Task: estimate the ωB97M-V//ωB97X-D3(BJ) result for the gas-phase dissociation RhCl(CO)⁻ → Rh(CO) + Cl⁻ (remark: not checked against measurements).
Answer: energy change on dissociation at 0 K 2.41 eV

Q: What does ωB97M-V//ωB97X-D3(BJ) give for the gas-phase release of a singly charged chlorine cation from ZrF2Cl⁺ to form ZrF2 (remark: not checked against measurements; a ground state's spin is unsure)?
A: The energy change on dissociation at 0 K is 10.48 eV.

Q: What does ωB97M-V//ωB97X-D3(BJ) give for the gas-phase dissociation AlHEt⁺ → AlH + C2H5⁺ (remark: not checked against measurements)?
A: The energy change on dissociation at 0 K is 3.20 eV.

Q: What does ωB97M-V//ωB97X-D3(BJ) give for the gas-phase release of a singly charged chlorine cation from YCl2(SH)⁺ to form YCl(SH) (remark: not checked against measurements)?
A: The energy change on dissociation at 0 K is 9.02 eV.

Task: estimate the ωB97M-V//ωB97X-D3(BJ) result for the gas-phase dissociation Mo(NtBu)2Me2⁻ → Mo(NtBu)2Me⁻ + CH3 (remark: not checked against measurements; a ground state's spin is unsure).
Answer: energy change on dissociation at 0 K 2.64 eV

Task: estimate the ωB97M-V//ωB97X-D3(BJ) result for the gas-phase dissociation WSCl2⁺ → WCl2⁺ + S (remark: not checked against measurements).
Answer: energy change on dissociation at 0 K 5.13 eV

Task: estimate the ωB97M-V//ωB97X-D3(BJ) result for the gas-phase dissociation BMe(OMe)⁺ → BMe + OCH3⁺ (rearranged) (remark: not checked against measurements).
Answer: energy change on dissociation at 0 K 6.14 eV

Q: What does ωB97M-V//ωB97X-D3(BJ) give for the gas-phase reaction Ru(CO)3⁻ → Ru(CO)2⁻ + CO (remark: not checked against measurements)?
A: The energy change on dissociation at 0 K is 1.93 eV.

Task: estimate the ωB97M-V//ωB97X-D3(BJ) result for the gas-phase Cl-loss channel [RuHCl2]⁺ → [RuHCl]⁺ + Cl (remark: not checked against measurements).
Answer: energy change on dissociation at 0 K 2.52 eV

Q: What does ωB97M-V//ωB97X-D3(BJ) give for the gas-phase dissociation Mo(O)Me⁺ → MoO⁺ + CH3 (remark: not checked against measurements; a ground state's spin is unsure)?
A: The energy change on dissociation at 0 K is 2.90 eV.

Q: What does ωB97M-V//ωB97X-D3(BJ) give for gas-phase fragmentation of the HfCl3Br⁻ anion to HfCl2Br⁻ and atomic chlorine (remark: not checked against measurements)?
A: The energy change on dissociation at 0 K is 5.10 eV.

Task: estimate the ωB97M-V//ωB97X-D3(BJ) result for the gas-phase F-loss channel [CHF2CF2]⁺ → [CHF2CF]⁺ + F (parent molecule: 1,1,2,2-tetrafluoroethyl radical) (remark: not checked against measurements).
Answer: energy change on dissociation at 0 K 5.94 eV

Task: estimate the ωB97M-V//ωB97X-D3(BJ) result for the gas-phase dissociation CrO2H(OiPr)⁻ → CrO2H + OiPr⁻ (remark: not checked against measurements; the double hybrid and the other functionals disagree).
Answer: energy change on dissociation at 0 K 4.59 eV

Q: What does ωB97M-V//ωB97X-D3(BJ) give for the gas-phase dissociation Mo(NtBu)2(NH2)2⁺ → Mo(NtBu)2(NH2)⁺ + NH2 (remark: not checked against measurements)?
A: The energy change on dissociation at 0 K is 2.80 eV.

Q: What does ωB97M-V//ωB97X-D3(BJ) give for the gas-phase dissociation ZnCl(dmp)⁺ → Zn(dmp)⁺ + Cl (dmp: 3-dimethylaminopropyl) (remark: not checked against measurements)?
A: The energy change on dissociation at 0 K is 2.62 eV.

Task: estimate the ωB97M-V//ωB97X-D3(BJ) result for the gas-phase dissociation SnH3(OSiMe3)⁺ → SnH2(OSiMe3)⁺ (rearranged) + H (remark: not checked against measurements).
Answer: energy change on dissociation at 0 K 0.65 eV

Task: estimate the ωB97M-V//ωB97X-D3(BJ) result for the W(NO) + CO⁺ product channel in the gas-phase dissociation of W(CO)(NO)⁺ (remark: not checked against measurements; a ground state's spin is unsure; spin-contaminated).
Answer: energy change on dissociation at 0 K 8.45 eV

Task: estimate the ωB97M-V//ωB97X-D3(BJ) result for removal of a neutral NCO fragment from SiF3(NCO)⁺ in vacuum to leave SiF3⁺ (remark: not checked against measurements).
Answer: energy change on dissociation at 0 K 2.67 eV

Task: estimate the ωB97M-V//ωB97X-D3(BJ) result for the gas-phase dissociation GeH2MeCl⁻ → GeH2Me + Cl⁻ (remark: not checked against measurements; the ion is at best metastable; a dipole-bound anion wouldn't show in this basis).
Answer: energy change on dissociation at 0 K 0.64 eV

Q: What does ωB97M-V//ωB97X-D3(BJ) give for the gas-phase dissociation MoCpMe⁺ → MoCp + CH3⁺ (remark: not checked against measurements)?
A: The energy change on dissociation at 0 K is 6.61 eV.

Task: estimate the ωB97M-V//ωB97X-D3(BJ) result for the gas-phase dissociation CuClBr⁺ (rearranged) → CuBr + Cl⁺ (remark: not checked against measurements; the double hybrid and the other functionals disagree).
Answer: energy change on dissociation at 0 K 5.50 eV

Q: What does ωB97M-V//ωB97X-D3(BJ) give for the gas-phase dissociation Ti(iPr)Cl3⁻ → TiCl3 + iPr⁻ (remark: not checked against measurements)?
A: The energy change on dissociation at 0 K is 4.55 eV.

Q: What does ωB97M-V//ωB97X-D3(BJ) give for the RuCl3 + OH⁺ product channel in the gas-phase dissociation of RuCl3(OH)⁺ (remark: not checked against measurements)?
A: The energy change on dissociation at 0 K is 5.93 eV.

Q: What does ωB97M-V//ωB97X-D3(BJ) give for gas-phase fragmentation of the Zr(O)H2⁻ anion to Zr(O)H⁻ and atomic hydrogen (remark: not checked against measurements)?
A: The energy change on dissociation at 0 K is 3.17 eV.

Q: What does ωB97M-V//ωB97X-D3(BJ) give for the gas-phase dissociation ZnMe(NMe2)⁻ → ZnMe⁻ + NMe2 (remark: not checked against measurements; the ion is at best metastable)?
A: The energy change on dissociation at 0 K is 1.82 eV.

Q: What does ωB97M-V//ωB97X-D3(BJ) give for the gas-phase dissociation SO2Cl⁻ → SOCl⁻ + O (remark: not checked against measurements; a ground state's spin is unsure)?
A: The energy change on dissociation at 0 K is 5.93 eV.

Q: What does ωB97M-V//ωB97X-D3(BJ) give for the gas-phase dissociation SiH2=NH⁺ → SiH2N⁺ (rearranged) + H (parent molecule: silanimine) (remark: not checked against measurements)?
A: The energy change on dissociation at 0 K is 2.59 eV.

Q: What does ωB97M-V//ωB97X-D3(BJ) give for SiHFBrI⁻(g) → SiFBrI(g) + H⁻(g) (remark: not checked against measurements)?
A: The energy change on dissociation at 0 K is 3.98 eV.

Task: estimate the ωB97M-V//ωB97X-D3(BJ) result for the gas-phase reaction GaCl2(OH2)⁻ (weakly bound complex) → GaCl2⁻ + H2O (remark: not checked against measurements).
Answer: energy change on dissociation at 0 K 0.48 eV

Task: estimate the ωB97M-V//ωB97X-D3(BJ) result for the gas-phase dissociation FeCpCl(CO)⁺ → FeCpCl⁺ + CO (remark: not checked against measurements; a ground state's spin is unsure; spin-contaminated).
Answer: energy change on dissociation at 0 K 1.05 eV

Q: What does ωB97M-V//ωB97X-D3(BJ) give for the gas-phase dissociation ReO2F3⁻ → ReO2F2 + F⁻ (remark: not checked against measurements)?
A: The energy change on dissociation at 0 K is 3.86 eV.

Task: estimate the ωB97M-V//ωB97X-D3(BJ) result for the gas-phase release of a singly charged hydrogen cation from GaH3(AsH3)⁺ to form GaH2(AsH3) (remark: not checked against measurements).
Answer: energy change on dissociation at 0 K 7.69 eV